First-principles data

Task: estimate the DFT (r2SCAN) result for an isolated sheet of ScGe2SbS5 (remark: doubtful).
Answer: electron affinity (EA) 5.57 eV

Q: What does HSE06@PBE give for a sheet of Ga2TeSe (-1% uniaxial strain in its plane, at right angles to a shortest lattice vector) (remark: doubtful)?
A: The electron affinity (EA) is 3.86 eV.